DFT results

[rev-vdW-DF2] reaction TiF4* → TiF3* + F* on Al-terminated γ-TiAl(110) precovered with 8.8 CH3 per nm², simulation cell of 1.37 nm² in the surface plane (remark: the layer has a lower arrangement that the search missed; the barrier may be too high, as the path starts above the reactants' lowest state; the surface itself rearranges; the layer rearranges into a higher form than its reference, and a lower one may exist; the search may have missed a lower arrangement of the layer; may include a further rebuilding of the surface; the layer is metastable): Ti-F distance in the transition state (breaking bond) = 3.55 Å, magnitude of the transition state's imaginary frequency (rigid slab) = 46 cm-1, net Bader charge on the adsorbate in the transition state = -1.74 e, zero-point correction to the forward barrier = -0.01 eV